Formula & Symmetry & Method & G$_{Hill}$ [GPa] & Young's modulus (Voigt–Reuss–Hill average) [GPa] & C11 [GPa] & C12 [GPa] & C13 [GPa] & C33 [GPa] \\
\hline
lead cadmium selenide (Pb$_{3}$CdSe$_{4}$) & I4/mmm & MACE-MPA-0 (machine-learned potential) & 21.75 & 56.07 & 89.89 & 15.96 & 21.64 & 101.1 \\
tungsten manganese gallium carbide (WMnGaC) & P-6m2 & PET-OMat-S (machine-learned potential) & 87.83 & 227.3 & 299.6 & 130.7 & 136.1 & 254.7 \\